Computed values

We ran r2SCAN meta-GGA on an ordered alloy formed by replacing 1 out of every 16 Si atoms with Ge in Si [No. 227] (neutral Si$_{15}$Ge supercell, space group F$\bar{4}$3m, uniaxial tension along [111], all other stress components relaxed) and found that its bond length d of the most stretched Si–Si pair at a tensile strain of 12.5% is 2.615 angstrom, its bond length d of the most stretched Si–Si pair at a tensile strain of 15% is 2.688 angstrom, its bond length d of the most stretched Si–Si pair at a tensile strain of 17.5% is 2.762 angstrom, its bond length d of the most stretched Si–Si pair at a tensile strain of 20% is 2.853 angstrom and its bond length d of the most stretched Si–Si pair at a tensile strain of 22.5% is 2.954 angstrom.
We ran r2SCAN meta-GGA on Mn on Al's site in wurtzite AlN [P63mc] (charge -1, 5 unpaired electrons) and found that its Mn–N distance to the 3 nearest N neighbors is 2.05 angstrom, its Mn–N stretching force constant for the 3 nearest N neighbors is 6.9 eV/Å², its separation between manganese and its 4th closest neighboring nitrogen atom is 2.07 angstrom and its k$_{stretch}$(Mn–N) for the 4th nearest N is 5.6 eV/Å².
We ran HSE06 hybrid DFT on D011 NiAl$_{3}$ (structure optimized with r2SCAN, axes chosen so that b > a > c) and found that its specific Sharvin conductance, (001) plane is 0.486 ×10¹⁵ S/m², its specific Sharvin conductance, (100) plane is 0.432 ×10¹⁵ S/m², its specific Sharvin conductance, (010) plane is 0.547 ×10¹⁵ S/m², its specific Sharvin conductance, (110) plane is 0.497 ×10¹⁵ S/m², its specific Sharvin conductance, (101) plane is 0.467 ×10¹⁵ S/m² and its specific Sharvin conductance, (011) plane is 0.500 ×10¹⁵ S/m².
When the gas-phase reaction YCp3 + NH3 → YCp2(NH2) + CpH is calculated with ωB97M(2)//PBE0-D3(BJ) (remark: not checked against measurements; the saddle lies below the separated products; the barrier from the reactants' complex may be much higher), the one-step enthalpic barrier at 298 K, measured from the isolated reactants is 70.9 kJ/mol.
We ran rev-vdW-DF2 on r2SCAN+rVV10 geometries on one Cu atom on free-standing monolayer h-BN with a single B vacancy, at 6% biaxial tension (remark: the same calculation in r2SCAN+rVV10 missed its lab check) and found that its E$_{ads}$ at the most favorable site, referenced to the isolated atom, positive for binding is 6.58 eV, its energy of the transition state for crossing the sheet, with the free atom as zero is -6.41 eV, its energy at the most stable site relative to an adatom on the pristine sheet is -6.11 eV and its energy change from an adatom on the pristine sheet to the transition state for crossing the sheet is -5.95 eV.
When the RuH(PF$_{3}$)$_{2}$* ⟶ Ru(PF$_{3}$)$_{2}$* + H* dissociation on the mixed Ru/Si-terminated (110) facet of RuSi (CsCl type) is calculated with r2SCAN+rVV10//rev-vdW-DF2 (remark: this method puts whole depositions too far uphill), the ΔE of reaction with adsorbates at infinite separation is 0.31 eV.
We ran r2SCAN+rVV10 on C at the S position paired with a vacancy of S across the layer in a free-standing 2H-WS$_{2}$ monolayer (remark: a lower bound, as the guest's own compounds aren't counted; not checked against measurements) and found that its formation energy of the neutral defect under W-rich conditions, with C from graphite is 3.13 eV and its formation energy of the neutral defect under S-rich conditions, with C from graphite is 5.68 eV.
We ran r2SCAN meta-GGA on an O atom (bonded to 3 In; 3.73 Å from the defect) at an O vacancy holding one H (charge +1; as H on metal; the missing O was bonded to 3 In; nearest metals In at 2.0 Å, In at 2.0 Å, In at 2.2 Å, Ga at 3.5 Å and Zn at 3.7 Å) in amorphous In-Ga-Zn oxide (In:Ga:Zn = 3:1:2) (remark: not checked against measurements; a learned potential made the glass; without the cell's charged background, about 0.2 eV higher per unit of positive charge; with the core hole its sign may differ) and found that its initial-state contribution to the O 1s binding energy shift from the average over O atoms in the defect-free film is -0.33 eV and its ΔE$_{B}$(O 1s, initial state) with respect to the same site in the defect-free cell is 0.10 eV.
When an O vacancy with 2 N in place of 2 O beside it near the interface of amorphous Al$_{2}$O$_{3}$ on amorphous InGaZnO$_{4}$ (2.0 angstroms inside the Al$_{2}$O$_{3}$ (amorphous) from interface 1) is calculated with HSE06 hybrid DFT (remark: one site in one model), the total spin moment in charge state +2 is 0.00 μ_B.
When the gas-phase reaction Li(NMe2) → Li + NMe2 is calculated with PBE0-D3(BJ) (remark: not checked against measurements), the reaction enthalpy for bond cleavage at 298 K is 217.5 kJ/mol and the reaction entropy at 298 K and 1 bar is 125 J/(mol K).
When the gas-phase reaction InMe2(NHtBu) → InMe2 + NHtBu is calculated with r2SCAN-D4//PBE0-D3(BJ) (remark: not checked against measurements), the reaction enthalpy for bond cleavage at 298 K is 270.1 kJ/mol.
We ran rev-vdW-DF2 on Mo(NH$_{2}$)F$_{4}$* → Mo(HF)(NH)F$_{3}$* on the Mo/N-terminated β-Mo$_{2}$N(001) surface (remark: this method missed its lab check) and found that its forward activation barrier from the adsorbed reactant is 1.48 eV.
When the gas-phase dissociation Mo(NtBu)2(NH2)2⁺ → Mo(NtBu)(NH2)2 + NtBu⁺ (rearranged) is calculated with ωB97M-V//ωB97X-D3(BJ) (remark: not checked against measurements; a ground state's spin is unsure), the energy change on dissociation at 0 K is 3.23 eV.
We ran r2SCAN+rVV10//rev-vdW-DF2 on the reaction 2 RuCl4(g) + 17 SiH2Cl2(g) → Ru2Si3(s) + 14 SiHCl3(g) + 10 H2(g) (remark: this method missed its lab check, putting depositions too far uphill) and found that its ΔE$_{rxn}$ (electronic) is -14.63 eV, its free energy change of the reaction at 200 °C, 1 bar of each gas is -16.39 eV, its free energy change of the reaction at 300 °C, 1 bar of each gas is -16.68 eV and its free energy change of the reaction at 400 °C, 1 bar of each gas is -17.00 eV.
When a surface Si atom (bonded to 4 Ni and Si, and to S of the adsorbate; 0.1 Å above the adsorbate-free surface's top heavy atom) beside reacted H2S (split into SH (on Si) and H (on Si)) on bare, unpassivated NiSi(010) (space group No. 62, Pnma setting, b shortest) (surface concentration Γ = 0.89 nm⁻²) is calculated with r2SCAN on r2SCAN+rVV10 geometries (remark: the thin slab distorts; the surface is metastable, as it has a lower form; other products may be lower), the Bader effective charge of silicon in the ground state is 0.84 e and the atoms-in-molecules (AIM) charge on Si with the core vacancy present and its charge counted is -0.08 e.
When the gas-phase reaction AlMe2(CF3) → AlMe2 + CF3 is calculated with a collision-limit estimate on r2SCAN-D4//PBE0-D3(BJ) (remark: not checked against measurements), the upper limit of log10 k∞ (k∞ in s⁻¹) at 200 °C is -16.8, the upper limit of log10 k∞ (k∞ in s⁻¹) at 300 °C is -10.7 and the upper limit of log10 k∞ (k∞ in s⁻¹) at 400 °C is -6.5.
We ran r2SCAN meta-GGA on the Mn$_\text{Si}$ defect in 4H-SiC (lowest-energy configuration for each charge state) (remark: not checked against measurements) and found that its charge-state -1 relaxation volume, Fermi level pinned to the valence band edge is 4.7 Å³, its trace of the relaxation volume tensor for q = -1, E$_{F}$ at the CBM is 4.3 Å³, its gradient of formation energy against tensile biaxial strain, (001) plane, charge -1, p-type limit (E$_{F}$ at VBM) is -156 meV/% and its linear coefficient of E$_{f}$(ε) for uniaxial stress in the [100] direction, ε > 0 in tension, charge state -1, ε$_{F}$ at the VBM is -62 meV/%.
When an O atom (bonded to 2 Si at 1.61 to 1.64 Å with an angle of 178°; 2.5 Å into the amorphous SiO2 from the Si/SiO2 interface at the channel's upper face) in a stack of HfO2/SiO2 on Si(001) (model 2) is calculated with HSE06 hybrid DFT (remark: one small model of the interface), the net charge on O from ground-state IAO population analysis is -0.92 e.
When an O atom (bonded to 1 In and 2 Ga; 4.00 Å from the defect) at interstitial H (charge +1; as a hydroxyl; nearest metals Zn at 2.5 Å, Zn at 2.5 Å, In at 2.6 Å, Zn at 2.7 Å and Ga at 3.1 Å) in amorphous InGaZnO4 is calculated with LAK on r2SCAN geometries (remark: such values missed their lab check; a learned potential made the glass; includes a lasting rearrangement of the glass), the C_Q(¹⁷O) is 4.68 MHz.
We ran ωB97M-V//ωB97X-D3(BJ) on the gas-phase dissociative ionization e⁻ + Ta(NtBu)Cl → TaCl + NtBu⁺ (rearranged) + 2 e⁻ (remark: not checked against measurements; includes a large, rough spin-orbit shift; spin-contaminated; a ground state's spin is unsure) and found that its 0 K thermochemical threshold energy is 11.76 eV.
When the CC(O)CHCO/Mo(111) adsorption system is calculated with rev-vdW-DF2, the adsorbate net charge from Bader charge analysis is -2.56 e, the work function change upon adsorption at one adsorbate per 1.2 nm² is 0.16 eV and the highest-frequency harmonic mode of the adsorbate is 3015 1/cm.
When the Al$_\text{Ti}$ defect in TiAl$_{2}$ [No. 65] (cell chosen so that a < b) is calculated with PBEsol + dilute-defect thermodynamics (remark: not checked against measurements), the E$_{f}$^eff (300 °C, stoichiometric) is 1.12 eV, the apparent defect formation energy at 300 °C, 0.2 at.% excess Al is 0.00 eV and the apparent defect formation energy at 300 °C, 0.2 at.% excess Ti is 2.24 eV.
We ran LAK + a Boltzmann-Landauer line model on a polycrystalline C11b MoSi2 interconnect line with a 1 nm nonconducting liner (trench twice as deep as wide, 295 K, diffuse walls, no grain boundaries) (remark: not checked against measurements; some of the line model's inputs missed their lab checks) and found that its resistance per unit length for a 12 nm wide trench is 2880 Ω/μm.
We ran RPBE-D3//r2SCAN+rVV10 on adsorbed C$_{2}$H$_{6}$ on a fluorinated monoclinic ZrO$_{2}$ ($\bar{1}$11) surface carrying 18.0 F atoms per nm² (not dissociated, surface concentration 0.75E14 cm-2) (remark: not checked against measurements; the surface is metastable, as it has a lower form) and found that its binding energy to the surface (negative if bound) is -0.23 eV.
When the aqueous cleavage of the Ge-Si bond of GeH2(SiH3)-SiH3 (a cluster model of SiGe) by HF with HCl (3 further explicit waters, etchant at 1 mol/L, its parts already together, direct path with no adduct) is calculated with PBE0-D3(BJ)/SMD//B3LYP-D4 (remark: this method missed its lab check), the Gibbs free energy of the reactant complex relative to the separated reactants at 25 °C is 29.4 kJ/mol, the Gibbs free energy of the transition state (Ge–F formation, Ge–Si cleavage, 3 H transfers) relative to the separated reactants at 25 °C is 170.7 kJ/mol and the G(product complex) − G(separated reactants) at 25 °C is 39.0 kJ/mol.
We ran r2SCAN+rVV10 on HfO$_{2}$:Ba (Pca2₁, 9.38% cation-site substitution, 4.69% of O sites vacant for charge balance) (fully relaxed Hf$_{29}$Ba$_{3}$O$_{61}$ supercell, one special quasi-random structure) (remark: a more distorted form of the stress-free polar phase is lower) and found that its calculated density is 9.954 g/cc and its effective polar phonon wavenumber is 286 1/cm.
We ran r2SCAN+rVV10//rev-vdW-DF2 on the (112) Al$_{2}$Cu surface [No. 140] (outer planes as cut: Al/Al/Al2Cu2/Al at depths of 0.0/0.8/1.4/2.1 Å, axes: 6.0 × 6.0 × 4.9 Å) (remark: not checked against measurements; in this method the crystal is unstable against its neighbouring phases) and found that its specific surface energy (at mid-range chemical potentials) is 1.3 J m⁻².
We ran r2SCAN+rVV10 on the 180° polarization domain wall with (100) as its wall plane in ferroelectric tetragonal PbTiO$_{3}$ (ε$_{11}$ = ε$_{22}$ = +1%, P ∥ x$_{3}$) (remark: not checked against measurements) and found that its theoretical energy band gap (of a single domain, on the supercell's k-mesh) is 2.0 eV, its theoretical energy band gap (with the walls, on the supercell's k-mesh) is 2.1 eV, its valence-band offset relative to a single domain is -0.04 eV and its ΔE$_{CBM}$ (vs. single domain) is 0.05 eV.
When TaI$_{5}$* + H* → TaI$_{4}$* + HI* on Al-terminated Al$_{3}$Ta(110) is calculated with r2SCAN+rVV10//rev-vdW-DF2 (remark: this method puts whole depositions too far uphill), the ΔE of reaction with adsorbates at infinite separation is 0.24 eV.
We ran r2SCAN-D4//rev-vdW-DF2 on the sublimation 1/2 Zr2(NMe2)8(s) → ZrC8H24N4(g) (C2/c molecular solid, 2 f.u. in each primitive cell, hypothetical packing borrowed from the analogous hafnium compound) (remark: the same calculation in rev-vdW-DF2 missed its lab check on differences between like compounds) and found that its electronic sublimation energy (no vibrational corrections) is 100.1 kJ/mol and its solid-to-gas enthalpy change at 298 K is 93.9 kJ/mol.
We ran r2SCAN on r2SCAN+rVV10 geometries on intact adsorbed PH3 on pristine ($\bar{1}$11) facet of m-HfO$_{2}$ (surface concentration Γ = 0.76 nm⁻²) and found that its vacuum-level shift upon adsorption (vs. the adsorbate-free surface) is -0.50 eV.
We ran r2SCAN+rVV10 on ZrO$_{2}$:(Al,F) in the polar Pca2₁ phase, 12.5% cation-site Al and 6.25% anion-site F (fully relaxed Zr$_{28}$Al$_{4}$O$_{60}$F$_{4}$ supercell, one special quasi-random structure) (remark: the polar phase is strongly distorted; a more distorted form of the stress-free polar phase is lower) and found that its average effective coordination number of Al is 5.6, its mean bond distance of Al to its bonded neighbours is 1.909 angstrom, its average effective coordination number of Zr is 6.1, its mean bond distance of Zr to its bonded neighbours is 2.120 angstrom, its average effective coordination number of O is 3.1 and its mean bond distance of O to its bonded neighbours is 2.087 angstrom.